DFT results

| Crystal | Symmetry | Functional | Formation energy [eV per atom] |
|---|---|---|---|
| Pb₃CdS₂Se₂ | No. 166 | LDA | -0.54 |